DFT results

* clean Mo(110), one impact of a neutral 50 eV Ar atom, projectile launched perpendicular to the surface, aimed to miss top-layer molybdenum by 0.87 Å and molybdenum 2.1 Å deep by 0.84 Å, 0 K substrate, depths taken from the highest host atom, negative above it: r2SCAN molecular dynamics (remark: one trajectory, not a mean) kinetic energy of the substrate at t = 0.8 fs 0.00 eV, kinetic energy of the substrate at t = 5 fs 0.00 eV, kinetic energy of the substrate at t = 9.2 fs 0.00 eV, kinetic energy of the substrate at t = 13.4 fs 0.00 eV, kinetic energy of the substrate at t = 17.7 fs 0.12 eV, kinetic energy of the substrate at t = 23 fs 6.50 eV
* gas-phase reaction of PtCl2(CO) with HF giving the oxidative-addition product PtHCl2F(CO): PBE0-D3(BJ)//ωB97X-D3(BJ) (remark: the same calculation in ωB97M-V missed its lab check on activation energies) Δ‡H at 298 K (singlet PES, referenced to separated reactants) 110.1 kJ mol⁻¹
* TiN(111)/o-Hf0.5Zr0.5O2/TiN(111) capacitor with 5.6 excess O atoms/nm², O atom (bonded to 1 Al at 1.78 Å, 1 Hf at 2.10 Å and 1 Zr at 2.22 Å; bonded to the added Al; 3.7 Å into the orthorhombic Hf0.5Zr0.5O2 from the electrode's outer plane that the polarization points away from) at Al on Zr's site (3.1 Å into the orthorhombic Hf0.5Zr0.5O2 from the electrode's outer plane that the polarization points away from) in a stack: r2SCAN ΔSCF (remark: atoms' shifts narrowly missed their lab check; one small model of the interface; the oxide has a head-to-head domain wall; the oxide's binding energies are probably too high) O 1s BE (vs. EF, calibrated to one measured line) 531.43 eV
* Al(N(CH3)2)3I* → Al(N(CH3)2)2I* + N(CH3)2* on the Al-terminated D0₂₃ ZrAl3(110) surface: RPBE//rev-vdW-DF2 energy barrier for the surface reaction from the adsorbed initial state 0.67 eV
* bare Cu2O(111), reaction Cu* + NbCl5(g) → [1 Nb in Cu's place, with 4 Cl adsorbed]* + CuCl(g) at a top Cu atom (originally bonded to 1 O), 1.24 nm² cell: HSE06-D3(BJ)//r2SCAN+rVV10 (remark: not checked against measurements; a state may be metastable; another spin state is close in energy; its electronic state is in doubt) conversion reaction energy -2.66 eV
* fluorinated monoclinic HfO2(001) with 7.6 × 10¹⁴ bridging F atoms/cm², F atom (bonded to B, and to Hf of the surface; one of 2 alike) of intact adsorbed BF3, surface concentration Γ = 0.95 nm⁻²: r2SCAN ΔSCF on r2SCAN+rVV10 geometries (remark: its lab check passed, but had no case like this; one of several forms of this termination; the surface is metastable, as it has a lower form) BE(F 1s) relative to E_vac of the surface prior to adsorption (single-line experimental calibration) 692.08 eV
* Mo/Si-terminated tetragonal MoSi2(110) surface with one top-plane Si atom replaced by Ag: rev-vdW-DF2 (remark: this method missed its lab check on pure metals) substitutional energy of Ag at the Si site (μ_Ag and μ_Si from the pure solids) 0.63 eV
* ScAl (space group Pm-3m), Nb migration by the vacancy mechanism, on Sc's site, paired with a vacancy of Sc, rich limits set by the pure elements or spontaneous vacancies, ignoring other compounds: PBEsol on r2SCAN geometries (remark: the same calculation in r2SCAN missed its lab check; the whole cell distorts, so it may depend on the cell's size; diffusion in real samples may be far faster) activation energy for diffusion including vacancy formation in the scandium-rich limit 2.96 eV, activation energy for diffusion including vacancy formation in the aluminum-rich limit 2.03 eV
* an O vacancy with added S near the interface of amorphous Al2O3 on amorphous InGa3Zn2O8, 0.3 Å into the amorphous InGa3Zn2O8 from interface 1: TASK (remark: one site in one model; a metastable level in HSE06; the glass itself may hold the carrier; the passivant doesn't stay bonded at the defect; includes a wider rearrangement of the stack; an unsure charge correction; its depth differs with its charge; the same calculation in HSE06 missed its lab check) (+6/+5) charge transition level above the VBM of amorphous InGa3Zn2O8 2.20 eV, (+5/+4) charge transition level above the VBM of amorphous InGa3Zn2O8 0.42 eV
* low-density a-InGaZnO4 (ρ = 5.24 g/cm³), In atom (with a share of the trapped electrons; neighbours O at 2.07, 2.18, 2.20, 2.37 and 2.37 Å; nearest metal In at 2.83 Å; 2.79 Å from the defect) at interstitial H (charge -1; as a hydroxyl; nearest metals Zn at 2.5 Å, Zn at 2.6 Å, In at 2.8 Å, Ga at 2.9 Å and Zn at 3.1 Å): LAK on r2SCAN geometries (remark: such values missed their lab check, which had only other elements; a learned potential made the glass; the structure isn't a minimum in HSE06; metals trap two of the electrons, and in HSE06 such forms are almost never as stable as charge +1) quadrupole coupling constant C_Q of ¹¹⁵In -212 MHz, ηQ 0.34
* reaction SiH* → H* + Si* on Si-terminated Mo3Si(110) precovered with 5.9 O per nm², slab cell with a surface area of 1.35 nm²: RPBE//rev-vdW-DF2 (remark: not checked against measurements) reaction energy with each species adsorbed separately 0.22 eV
* the gas-phase reaction Ru(C2H5)Cp(CO)2 + Si(CH3)(OSiH3)3 → Ru(C2H5)(CH3)(CO)2 + Si(OSiH3)3(cyclo[CHCHCHCHCH]), second reactant: a molecular model of a methyl; surface modeled: a low-k organosilicate: ωB97X-D3(BJ) (ωB97X-V for some structures) ΔS of reaction at 1 bar and 298 K 15.5 J/(mol K), ZPE correction to ΔH_rxn -7.6 kJ mol⁻¹
* amorphous In-Ga-Zn-O (In:Ga:Zn = 2:3:1), Ga atom (bonded to 4 O; 3.60 Å from the defect) at an O vacancy (charge 0; the missing O was bonded to 1 In and 2 Ga; nearest metals Ga at 1.6 Å, In at 1.7 Å, Ga at 2.8 Å, Ga at 3.2 Å and Ga at 3.6 Å): r²SCAN (remark: not checked against measurements; a learned potential made the glass; includes a lasting rearrangement of the glass; with the core hole its sign may differ) Ga 1s binding energy shift without final-state effects, relative to the Ga average in the defect-free film 0.14 eV, Ga 1s binding energy shift without final-state effects, relative to the same atom in the absence of the defect -0.19 eV
* O-precovered Ru(0001) (0.25 ML, hcp sites, 2×2), N atom (bonded to 2 C and Si, and to Ru of the surface; one of 2 alike) of intact adsorbed SiH2(NMe2)2, surface concentration Γ = 0.99 nm⁻²: PBEsol ΔSCF on r2SCAN+rVV10 geometries (remark: its lab check passed, but had no case like this; at best metastable, as a reacted form is lower; a bond of the surface opens) N 1s binding energy (referenced to the Fermi level, calibrated to one measured line) 398.26 eV
* non-crystalline GeSe, reaction Ge-Se + NH3 → Ge-NH2 + H-Se of one molecule with one Ge-Se bond, one bond selected for low ETS, r = 2.5 Å, CN(attacked Ge) = 2 Se, CN(leaving Se) = 2 Ge, θ(Ge–Se–Ge) = 93°: r2SCAN+rVV10 (remark: a learned potential made the glass; the attacked bond doesn't fully break) calculated Eg(Γ) at the transition state 0.81 eV, calculated supercell band gap at Γ in the product state 0.82 eV
* amorphous ternary oxide containing gallium and zinc in a mole ratio of 2 to 1, O atom (neighbours Ga at 1.86 Å (which has 4 O), Zn at 1.91 Å (4 O), Zn at 1.91 Å (4 O); 2.39 Å from the defect) at an O vacancy holding one H (charge +1; as H on metal; the missing O was bonded to 2 Ga and 2 Zn; nearest metals Zn at 1.9 Å, Ga at 1.9 Å, Zn at 2.4 Å, Ga at 2.4 Å and Zn at 3.4 Å): r2SCAN ΔSCF (remark: not checked against measurements; a learned potential made the glass; without the cell's charged background, about 0.2 eV higher per unit of positive charge) ΔEB(O 1s) with respect to the pristine-film O average -0.34 eV
* Au (space group #225), vacancy-mediated migration of copper, on the Au sublattice, in a pair with one Au vacancy: optB86b-vdW on r2SCAN geometries (remark: not checked against measurements) barrier to long-range 3D migration 0.57 eV, highest saddle-point energy for solute jumps, relative to the most stable solute–vacancy pair 0.57 eV, binding energy of the solute–vacancy pair (positive values mean binding) 0.01 eV
* α-cristobalite SiO2(101) with 4.9 × 10¹⁴ F atoms per cm², ligand transfer F* + BI3 → I* + BFI2, which hands I to a top Si atom (originally bonded to 3 O and 1 F), 1.63 nm² slab cell: RPBE//r2SCAN+rVV10 (remark: r2SCAN+rVV10 missed its lab check on barriers) reaction barrier with respect to the adsorbed reactant 1.68 eV, energy of the transition state relative to the isolated reactants 1.95 eV, reverse activation barrier relative to the adsorbed products 1.66 eV, overall energy barrier, desorption included (largest energy rise from any state to any later state) 1.95 eV
* I-adsorbed ZrN(100) (θ = 1.2 I/nm², initially adsorbate-free surface), reaction HI(g) → I(surface) + 1/2 H2(g), 0.84 nm² slab cell: r2SCAN+rVV10 (remark: not checked against measurements) cumulative average reaction energy up to this coverage, starting from zero -2.77 eV
* C on Si's site near the interface of SiO2 on the polar faces of 4H-SiC, 0.9 Å into the amorphous SiO2 from interface 2, the C face, (000-1), of 4H-SiC against SiO2, at a site bonded to 1 C + 3 O: HSE (remark: one site in one model) integrated spin density in charge state -1 1 μ_B, nearest-neighbor distance of the C atom, to O, charge state -1 1.340 Å, Q(C) from IAO analysis, charge state -1 0.34 e, largest atomic Hirshfeld spin population, on C, charge state -1 0.41 μ_B
* Ge(100)-(2×1), with one OH and one H on each dimer, and every OH on the same side of the row, band of the bend of OH bonded to Ge (the lower in wavenumber of 2 such; one mode per cell) at the reacting site after the step O-H* + HfCl4 → O-HfCl3* + HCl, 1.3 nm² cell: r2SCAN+rVV10 (remark: not checked against measurements; the product may have lower forms) IR intensity per cell with the field normal to the surface 15 km/mol
* amorphous In-Ga-Zn oxide (In:Ga:Zn = 5:1:3), O atom (bonded to 2 In and 1 Zn; 3.19 Å from the defect) at an O vacancy holding one H (charge +1; as H on metal; the missing O was bonded to 2 In and 2 Zn; nearest metals Zn at 1.8 Å, In at 2.2 Å, In at 2.2 Å, Zn at 2.9 Å and Zn at 3.5 Å): r²SCAN (remark: such values missed their lab check; a learned potential made the glass) nuclear quadrupole coupling constant C_Q of ¹⁷O 5.21 MHz, ηQ 0.51
* α-Al2O3 (0001) (hydroxylated, bridging OH: 15.3 nm⁻²), surface O atom (bonded to H and 2 Al, and to Al of the adsorbate; donating 2 H bonds to O; 0.2 Å above the adsorbate-free surface's top heavy atom) beside intact adsorbed Al2Me6, surface concentration Γ = 0.73 nm⁻²: r2SCAN on r2SCAN+rVV10 geometries (remark: partly dissociated, with a bond stretched by over 18%) Bader charge on O in the ground state -1.57 e, Q_Bader of O (final state, incl. core-hole charge) -0.97 e
* zinc-blende AlAs (space group #216), boron atom occupying an aluminum lattice site, charge-neutral: HSE06 (partly with r2SCAN force constants) + T-matrix (remark: not checked against measurements) lowest resonance frequency of phonon scattering from scattering phase shifts, sharp and broad resonances alike 4.5 THz
* ferroelectric Pca2_1 Hf0.5Zr0.5O2(001) film sandwiched between Pd(110) electrodes under short-circuit conditions, 8 cation planes thick, ordered alloy, fcc Pd strained to fit the film, abrupt single-domain model, polarization counted from cubic fluorite, polarized from bottom to top, with one O moved from the film's outermost layer into the electrode at the bottom interface, one per 79 Å², neutral cell, planes counted from the interface that the polarization points away from: r2SCAN+rVV10 (remark: not checked against measurements; an electrode reconstructed; the defect may be spread over several sites) local density of states at the Fermi energy in cation plane 1 0.030 per eV per cation, local density of states at the Fermi energy in cation plane 2 0.0019 per eV per cation, local density of states at the Fermi energy in cation plane 3 0.00011 per eV per cation, local density of states at the Fermi energy in cation plane 4 9.2e-06 per eV per cation, local density of states at the Fermi energy in cation plane 5 2.6e-05 per eV per cation, local density of states at the Fermi energy in cation plane 6 0.00038 per eV per cation
* amorphous In-Zn oxide (In:Zn = 1:5), O atom (neighbours Zn at 2.07 Å (which has 4 O), In at 2.11 Å (4 O), In at 2.12 Å (4 O), Zn at 2.23 Å (4 O); 2.32 Å from the defect) at an O vacancy (charge +2; the missing O was bonded to 3 In and 1 Zn; nearest metals In at 2.3 Å, In at 2.4 Å, In at 2.7 Å, Zn at 2.8 Å and Zn at 3.2 Å): r²SCAN (remark: such values missed their lab check; a learned potential made the glass) nuclear quadrupole coupling constant C_Q of ¹⁷O 4.62 MHz, ηQ 0.27
* Co substituting for Ru at the Σ9 (221)[1-10] symmetric tilt grain boundary in CsCl-type RuAl, 1.25 solute atoms per nm²: LDA magnetic moment of the Co impurity 0.94 μ_B
* quartz-type GeO2, phosphorus atom occupying an oxygen lattice site: r²SCAN Bader charge on P for defect charge state q = +7 3.89 e, Bader charge on P for defect charge state q = +3 2.33 e
* inward diffusion of F at the N-terminated ε-TaN(10-11) surface, the most weakly bound atom of an adsorbed layer of 4.8 F atoms/nm² (4 per cell), with the others left on the surface, from its most stable site on the surface to that up to 2.15 Å deep: rev-vdW-DF2 + harmonic transition-state theory (remark: not checked against measurements; the saddle leads to a state with a displaced host atom) log₁₀(k/s⁻¹) at 200 °C -35.5, log₁₀(k/s⁻¹) at 300 °C -27.0, log₁₀(k/s⁻¹) at 400 °C -21.1
* BiSbTe3 (space group #10), gallium atom occupying an antimony lattice site, alloy with an ordered atomic arrangement: HSE (remark: a further charge may be stable; a charge may not be stable; a lower state may be missing; this method missed its lab check) minimum stable charge state -2 e
* loss of H⁺ and H2O from [Cr(C4H4O6)(H2O)4]⁺ to give [Cr(C4H3O6)(H2O)3] in water, ligand, in any protonation state: L-tartrate: PBE0-D3(BJ)/SMD//B3LYP-D4 with no outer waters and a literature proton hydration energy (remark: the same calculation in ωB97M-V/SMD missed its lab check; the method's mean absolute error on like measurements is 4.1 log units) −log₁₀ Ka (T = 25 °C) -0.9
* wurtzite AlN (space group #186), lithium atom occupying an aluminum lattice site adjacent to a sulfur atom occupying a nitrogen lattice site, charge state +1, S = 1, approximately Cs symmetry: DD-PBE0 on HSE06 geometries combined contribution of all aluminum atoms to the net spin magnetisation 0.03 electrons, combined contribution of all lithium atoms to the net spin magnetisation 0.06 electrons, combined contribution of all nitrogen atoms to the net spin magnetisation 1.79 electrons, combined contribution of all sulfur atoms to the net spin magnetisation 0.12 electrons